First-principles data

Q: What does HSE give for an O vacancy with 2 Al in place of 2 Hf beside it near the interface of amorphous HfO2 on amorphous InGa3Zn2O8 (0.2 Å into the amorphous HfO2 from interface 1) (remark: one site in one model; shallow levels aren't counted; a nearby site is lower; a lower state of another sort isn't counted)?
A: The stable charge state across the a-InGa3Zn2O8 band gap is 0.00 e.

Task: estimate the DD-PBE0 on HSE06 geometries result for Pt_i in Si (charge +1, spin 1/2, about C2h symmetry, nucleus: Si with 4 Si at 2.32 to 2.58 Å and 1 Pt at 2.39 Å, with the most spin, mean of 2 alike) (remark: probably depends on the cell's size; the isotropic part lacks core polarization).
Answer: ²⁹Si isotropic hf coupling (Axx + Ayy + Azz)/3 -9.68 MHz and axial spin-dipolar term b of the ²⁹Si A-tensor (A∥ = a_iso + 2b) -11.2 MHz

Q: What does LAK give for the La_Hf substitutional defect in the TiN(001)/m-HfO2(010)/TiN(001) heterostructure (in monoclinic HfO2, 10.6 Å from the outermost electrode layer at interface 1, site with 7 O nearest neighbours, areal density 9.4×10¹³ cm⁻²) (remark: one site in one model; not checked against measurements)?
A: The E^f(EF = EF,electrode) with μ_La from dhcp La and μ_Hf from hcp Hf is 1.08 eV.

Q: What does optB88-vdW//r2SCAN+rVV10 give for the reaction Ru(C5H5)* + H2 → RuH* + CpH on amorphous Si3N4 with 4.3 NH2 and 4.3 NH per nm², carrying the product of N-H* + RuCp2 → N-Ru(C5H5)* + CpH (1.16 nm² cell) (remark: not checked against measurements; its edge-sharing tetrahedra may be unusually reactive; one patch of a glass that a learned potential made; the reference surface relaxed to a lower form; the slab has a lower form; the surface rearranged as it relaxed)?
A: The E(separated products) − E(separated reactants) is 2.95 eV.

Task: estimate the PBEsol ΔSCF on r2SCAN geometries result for Ag_Zn-S_O in OZn (charge -1, atom: Ag with 3 O at 2.27 to 2.29 Å, 1 S at 2.45 Å and 2 Zn at 2.86 to 2.87 Å, part of the defect) (remark: such values missed their lab check, which had only other elements).
Answer: Ag 3d core-level binding energy shift relative to substitutional Ag on the Zn site in charge state -1 0.36 eV

Task: estimate the r2SCAN-D4//PBE0-D3(BJ) result for gaseous Ni(EtCp)2.
Answer: triplet → BS singlet spin-state energy ΔE 32.8 kJ mol⁻¹

Task: estimate the LAK on r2SCAN geometries result for a Ga atom (bonded to 5 O; 3.96 Å from the defect) at an O vacancy holding two H (charge +2; as one H on metal and a hydroxyl; the missing O was bonded to 4 Ga; nearest metals Ga at 1.8 Å, Ga at 2.0 Å, Ga at 2.2 Å, Ga at 2.2 Å and Ga at 3.3 Å) in In-Ga-O in the amorphous phase (In:Ga at. ratio 1:2) (remark: such values missed their lab check; a learned potential made the glass; the sign means little, as η is near 1).
Answer: C_Q(⁷¹Ga) 23.3 MHz

Q: What does r2SCAN with semicore states give for a Zn atom (bonded to 4 O at 2.00 to 2.10 Å) in a-InGaZnO4 (cooling rate 270 K/ps) (pristine, quenched model 5) (remark: such values missed their lab check; a learned potential made the glass)?
A: The QCC C_Q for Zn-67 is 15.6 MHz.

Task: estimate the r2SCAN+rVV10 result for Ga- and F-doped o-Hf0.5Zr0.5O2 (Pca2₁), Ga on 3.12% of cation sites and F on 1.56% of anion sites (σ = 0, Zr16Hf15GaO63F SQS (one configuration), homogeneous P reversal through Pbcm, O anions traversing the metal planes) (remark: not checked against measurements).
Answer: polarisation switching barrier 138.4 meV per formula unit, reaction energy of polarization switching, E_final − E_initial, without dopant rearrangement -0.7 meV per formula unit and switched charge density along c divided by two (Ps) 68.7 μC/cm2

Q: What does rev-vdW-DF2 give for O2 on clean Rh(111) (molecular adsorbate, areal density 1.01 nm⁻²)?
A: The shortest O(adsorbate)-Rh(surface) bond length is 1.97 Å.

Q: What does r²SCAN give for HfO2 in the polar orthorhombic Pca2_1 structure with Zr replacing 75% of the cations, the dopants filling adjacent (001) cation planes of the polar phase in turn (cell and ions relaxed to zero stress, Zr24Hf8O64 cell, single-domain state, 1 along the long axis, 3 along P measured from the fluorite phase) (remark: not checked against measurements)?
A: The elastic stiffness C44 is 89 GPa, the elastic stiffness C55 is 87 GPa and the elastic stiffness C66 is 126 GPa.

Task: estimate the r2SCAN+rVV10 result for polar orthorhombic HfO2 (space group Pca2_1) with 6.25% of the cations replaced by La and 6.25% by Ta (biaxially strained (-2%) (001) film, one Hf28La2Ta2O64 special quasi-random supercell, monodomain state, direction 1 the long axis and direction 3 the polar axis, with P measured from fluorite).
Answer: clamped-ion piezoelectric coefficient e33 0.66 C m⁻², e33 − e33^(0), with e33^(0) the clamped-ion term -1.66 C m⁻² and clamped-ion component C33 of the elastic tensor 463 GPa

Q: What does PBEsol + Landauer transport give for interstitial O at the (011) twin boundary in C54 TiSi2 (3.53 solute atoms per nm², with a the shortest axis and c the longest) (remark: the same calculation in r2SCAN missed its lab check on pure metals' clean boundaries)?
A: The additional specific resistance due to the solute is 0.863 fΩ m², the specific resistance (resistance × area) is 1.64 fΩ m², the mean reflection coefficient for electrons is 50.1 % and the specific Landauer conductance (per unit area) is 0.3052 ×10¹⁵ S/m².

Q: What does B2GP-PLYP-D3(BJ)//ωB97X-D3(BJ) give for electron-impact polar dissociation of Au(OH) gas to OH⁻ + Au⁺ (remark: not checked against measurements)?
A: The thermochemical threshold at 0 K is 9.80 eV.

Q: What does r2SCAN with a full core hole give for an O atom (neighbours Zn at 2.02 Å (which has 4 O), Ga at 2.10 Å (5 O), In at 2.22 Å (6 O), In at 2.24 Å (6 O)) in amorphous In-Ga-Zn oxide (In:Ga:Zn = 3:1:2) (defect-free, quenched sample 2, 1 eV broadening, energy scale calibrated to ZnO's measured peak) (remark: such values missed their lab check; a learned potential made the glass)?
A: The leading-edge position of the O K-edge XAS at σ_abs = 0.25 Mb is 531.83 eV, the spectral centroid Ec of the oxygen K-edge absorption in the range 528 to 548 eV is 538.11 eV, the O K-edge XAS peak position (1st of 3 peaks) is 533.5 eV, the O K-edge photoabsorption peak location (no. 2 of 3) is 537.2 eV and the energy of the 3rd of 3 absorption maxima at the oxygen K edge is 540.5 eV.

Q: What does r2SCAN + Boltzmann transport with a constant relaxation time give for As2BaPt (Cmcm, #63) (r2SCAN-relaxed structure, c < a < b) (remark: this method missed its lab check on Hall coefficients for a constant mean free path; so anisotropic that a polycrystal's value can lie far from the mean)?
A: The 295 K ordinary Hall coeff. (low field, B along a, − for electrons, + for holes) is -3.34 ×10⁻¹⁰ m³/C, the ordinary Hall coefficient for B ∥ b and ωcτ ≪ 1 at 295 K (RH < 0 for electrons) is 0.983 ×10⁻¹⁰ m³/C, the normal Hall coefficient at 295 K in a weak magnetic field parallel to c (negative for n-type conduction) is 7.69 ×10⁻¹⁰ m³/C and the orientation-averaged normal Hall coefficient at 295 K (low field, negative for n-type conduction) is 1.78 ×10⁻¹⁰ m³/C.